First-principles data

formula	symmetry	system	theory	remark	mean electron mass [m_e]
Cs5AuBr4	I4/mmm	-	AM05	-	0.46
MgMn2O8	P-3m1	two-dimensional crystal, 1-layer slab	HSE06+D3	doubtful	4.88